Calculated properties

Hg2SeS in Cm by DFT (LDA) (remark: doubtful: it includes the strain energy of another functional's geometry) -> ΔH_mix relative to HgSe (P63mc) and HgS (P63mc) 5.255 meV per atom